Calculated properties

Q: What does rev-vdW-DF2 give for a 5-atom Co cluster on bare rutile TiO2(110) (lowest form found, unreacted with the surface) (remark: the same calculation in r2SCAN+rVV10 missed its lab check; includes a change of depth between the clusters; another search's cluster is lower in this method; depends on the slab's thickness)?
A: The binding energy relative to separate adsorbed clusters of 3 and 2 atoms (positive if bound) is 1.90 eV.